Computed values

formula	symmetry	system	method	refractive index at 1550 nm on HSE06's bands	birefringence at 1550 nm on HSE06's bands
2H-molybdenum diselenide	P6_3/mmc	wavelength: 1550	HSE06	3.54	0.825
hexagonal molybdenum ditelluride (MoTe2)	P6_3/mmc	wavelength: 1550	HSE06	4.07	0.514